DFT results

At the DFT (r2SCAN) level, rubidium praseodymium neptunium oxide (Rb$_{2}$PrNpO$_{6}$) (#225) (remark: 4f levels left out) shows a DFT+SOC formation energy of -2.826 eV/atom. According to DFT (r2SCAN), TbPaMoO6 (P42nm) (remark: 4f levels left out) has a DFT+SOC formation energy of -3.197 eV/atom. At the DFT (r2SCAN) level, lanthanum tin carbide (La$_{6}$Sn$_{2}$C) (#225) shows a DFT+SOC formation energy of -0.582 eV/atom and a total DOS at the Fermi energy calculated with SOC of 0.71 per eV per atom. According to DFT (r2SCAN), Ag$_{4}$InBi intermetallic (#216) has a DFT+SOC formation energy of 0.068 eV/atom.